Computed values

## CsSb2ClF6 [Imm2]
r²SCAN+rVV10 results
crystallographic density Dx: 4.54 g/cm³
ΔE vs. competing phases: 12 meV/atom
cohesive energy: 3.80 eV/atom

## stannite Cu2HgGeS4 [I-42m]
r²SCAN+rVV10 results
crystallographic density Dx: 5.59 g/cm³
ΔE vs. competing phases: -1 meV/atom
cohesive energy: 3.55 eV/atom
measured: density = 5.5339 g/cm³ (low-temperature tetragonal, calculated from X-ray cell)

## Rb2GeS3 [C2/m]
r2SCAN results
crystallographic density Dx: 2.43 g/cm³
ΔE vs. competing phases: 104 meV/atom
cohesive energy: 3.39 eV/atom

## Zr4CON2 [I4/mmm]
r2SCAN results
crystallographic density Dx: 7.08 g/cm³
cohesive energy: 7.28 eV/atom
DOS(EF): 0.29 per eV per atom

## ZrSi2-type HfGe2
r2SCAN results
crystallographic density Dx: 10.08 g/cm³
ΔE vs. competing phases: -20 meV/atom
cohesive energy: 5.19 eV/atom
DOS(EF): 0.27 per eV per atom

## SnSe [Pmn2_1]
r2SCAN results
crystallographic density Dx: 5.55 g/cm³
ΔE vs. competing phases: 39 meV/atom
cohesive energy: 3.31 eV/atom
measured: SnSe (Pnma): cohesive energy = 619 kJ/mol (heats of formation); SnSe (orthorhombic, Pnma): density = 6.18 g/cm³

## Pt2Ge [I4/mmm]
r²SCAN+rVV10 results
crystallographic density Dx: 15.59 g/cm³
ΔE vs. competing phases: -23 meV/atom
cohesive energy: 5.85 eV/atom
DOS(EF): 0.25 per eV per atom

## RbTlO2 [R-3m]
r²SCAN+rVV10 results
crystallographic density Dx: 8.05 g/cm³
ΔE vs. competing phases: -82 meV/atom
cohesive energy: 3.39 eV/atom

## KAl(SO4)2 [P-3]
r2SCAN results
crystallographic density Dx: 2.78 g/cm³
ΔE vs. competing phases: -34 meV/atom
cohesive energy: 4.82 eV/atom
measured: KAl(SO4)2 (P321): density = 2.75 g/cm³

## Sr2PdZnSb2 [P-6m2]
r²SCAN+rVV10 results
crystallographic density Dx: 6.00 g/cm³
ΔE vs. competing phases: 80 meV/atom
cohesive energy: 3.50 eV/atom
DOS(EF): 0.44 per eV per atom

## AlSnF5 [Immm]
r2SCAN results
crystallographic density Dx: 3.85 g/cm³
ΔE vs. competing phases: 95 meV/atom
cohesive energy: 4.75 eV/atom

## AgTaO3 [F-43m]
r2SCAN results
crystallographic density Dx: 7.92 g/cm³
ΔE vs. competing phases: 50 meV/atom
cohesive energy: 6.05 eV/atom
measured: AgTaO3 (perovskite type): density = 9.244 g/cm³ (X-ray cell volume)

## LiScB2C2 [P-3m1]
r2SCAN results
crystallographic density Dx: 3.23 g/cm³
ΔE vs. competing phases: 65 meV/atom
cohesive energy: 6.05 eV/atom
DOS(EF): 0.17 per eV per atom

## MgInBiH [P4/nmm]
r2SCAN results
crystallographic density Dx: 7.11 g/cm³
ΔE vs. competing phases: 117 meV/atom
cohesive energy: 2.26 eV/atom
DOS(EF): 0.27 per eV per atom

## Ba3PdN [Cmcm]
PBEsol results
crystallographic density Dx: 6.13 g/cm³
DOS(EF): 0.75 per eV per atom

## SrMg2N2 [P6_3/mmc]
r²SCAN+rVV10 results
crystallographic density Dx: 3.84 g/cm³
ΔE vs. competing phases: 11 meV/atom
cohesive energy: 3.95 eV/atom

## HfNb3GaC3 [R3m]
r2SCAN results
crystallographic density Dx: 8.88 g/cm³
DOS(EF): 0.459 per eV per atom

## Mg3HfPd4 [Im-3m]
PBEsol results
crystallographic density Dx: 8.68 g/cm³
DOS(EF): 0.71 per eV per atom

## SrGaAlO4 [P2_1]
r2SCAN results
crystallographic density Dx: 4.19 g/cm³

## BaNiS2 [P4/nmm]
r²SCAN+rVV10 results
crystallographic density Dx: 4.93 g/cm³
cohesive energy: 4.78 eV/atom
DOS(EF): 0.26 per eV per atom
measured: density = 4.94 g/cm³ (tetragonal, single crystal, directly measured density)

## CaY2H4O2 [Imm2]
r2SCAN results
crystallographic density Dx: 3.73 g/cm³
cohesive energy: 4.68 eV/atom

## WMo2B2 [P4/mbm]
r2SCAN results
crystallographic density Dx: 11.56 g/cm³
cohesive energy: 6.69 eV/atom
DOS(EF): 0.458 per eV per atom

## LiBaLuS3 [C2/m]
r2SCAN results
crystallographic density Dx: 4.89 g/cm³
ΔE vs. competing phases: 23 meV/atom
cohesive energy: 5.00 eV/atom

## Ca5La4Pd6 [R3]
r2SCAN results
crystallographic density Dx: 5.71 g/cm³
ΔE vs. competing phases: 18 meV/atom
cohesive energy: 4.04 eV/atom
DOS(EF): 0.54 per eV per atom

## YRhC2 [Amm2]
r2SCAN results
crystallographic density Dx: 6.72 g/cm³
ΔE vs. competing phases: 12 meV/atom
cohesive energy: 6.63 eV/atom
DOS(EF): 0.18 per eV per atom

## Y6Se5 [C2/m]
r2SCAN results
crystallographic density Dx: 5.55 g/cm³
ΔE vs. competing phases: 12 meV/atom
cohesive energy: 5.21 eV/atom
DOS(EF): 0.52 per eV per atom

## Ta2MoSn [P4_2/mmc]
r2SCAN results
crystallographic density Dx: 13.46 g/cm³
ΔE vs. competing phases: 37 meV/atom
cohesive energy: 6.29 eV/atom
DOS(EF): 0.32 per eV per atom

## Li9Nb3Cd2 [P4/mmm]
PBEsol results
crystallographic density Dx: 3.73 g/cm³
DOS(EF): 0.57 per eV per atom

## K3BH4 [P3m1]
r²SCAN+rVV10 results
crystallographic density Dx: 0.99 g/cm³
ΔE vs. competing phases: 37 meV/atom
cohesive energy: 2.61 eV/atom
DOS(EF): 0.22 per eV per atom

## Tl2PbSiS4 [Cm]
r²SCAN+rVV10 results
crystallographic density Dx: 6.36 g/cm³
ΔE vs. competing phases: 57 meV/atom
cohesive energy: 3.77 eV/atom
measured: Tl2PbSiS4 (P21/c): density = 6.203 g/cm³ (from X-ray cell)

## NaCu3Sb5 [P6/mmm]
r2SCAN results
crystallographic density Dx: 6.33 g/cm³
ΔE vs. competing phases: 174 meV/atom
DOS(EF): 0.45 per eV per atom

## NaCa2Sn2Bi [P4/mmm]
r2SCAN results
crystallographic density Dx: 5.36 g/cm³
cohesive energy: 2.87 eV/atom
DOS(EF): 0.375 per eV per atom